{"formula": "Hf4MnPd3", "sg": "No. 123", "xc": "DFT-HSE06", "bulk elastic modulus [GPa]": 159}
{"formula": "SrNi2Sb2", "sg": "No. 139", "xc": "DFT-PBEsol", "ΔHf [eV atom⁻¹]": -0.55}
{"formula": "Fe2Pt3Pd7", "sg": "No. 12", "case": "[010], [100] shear strain component = +1.8%", "xc": "HSE12s", "DOS near EF (about ±0.4 eV) [states/eV per atom]": 0.469, "spin polarization around the Fermi energy [%]": -51.70, "maximum spin magnetic moment on a single atom [Bohr magnetons]": 3.992, "ΔE vs. the undeformed cell [meV atom⁻¹]": 1.140, "τ [GPa]": 1.388}
{"formula": "Ga4AsBi3", "sg": "No. 160", "xc": "PET-MAD-S 1.6 (machine-learned potential)", "average volume per atom [Å^3/atom]": 29.7}